Computed values

Compound & Symmetry & Case & Functional & Remark & Result \\
\hline
ScAl7N8 & Cm & Li on Al's site, an ordered alloy, on the 2a site with 4 N neighbours at a mean 1.91 Å & HSE06 & this charge state isn't settled & shortest Li–N separation, defect charge 0 1.94 Å; off-center displacement of Li (charge state 0) 0.20 Å; shortest Li–N separation, defect charge -1 2.02 Å; off-center displacement of Li (charge state -1) 0.16 Å; shortest Li–N separation, defect charge -2 2.00 Å; off-center displacement of Li (charge state -2) 0.02 Å \\
one Pt atom filling a single Ni vacancy 5.0 Å beneath the Ni/Si-terminated (010) facet of NiSi & - & b < a < c setting & BEEF-vdW on rescaled rev-vdW-DF2 geometries & the same calculation in rev-vdW-DF2 missed its lab check on pure metals & E$_{sub}$ (Pt from Pt(s), Ni to FM Ni(s)) -0.13 eV \\
hydrolytic cleavage by H$_{3}$O⁺(aq) of the Si–O bond in Si(OH)$_{3}$-OH & - & 4 added explicit waters, c(etchant) = 1 mol/L, along the associative path & B3LYP-D4/C-PCM & this method missed its lab check; probably too high, as the hydronium must stay beside the bond & free energy rise between the two structures that determine the ωB97M-V barrier (25 °C) 76.2 kJ/mol \\
wurtzite aluminium nitride & No. 186 & Li on the Al site next to Si on the Al site (LiAl–SiAl), charge -1, C1 symmetry, local vibrational mode: the only one, mainly a stretch of N-Si & PBEsol at r2SCAN's lattice & may lie within the host's longitudinal optical band & harmonic vibrational wavenumber 916 cm-1 \\